{"compound": "gaseous InCl3(CO)⁺", "system": "doublet, cation of: carbonyltrichloroindium", "method": "ωB97X-D3(BJ)", "widest Cl–In–Cl angle [deg]": 139}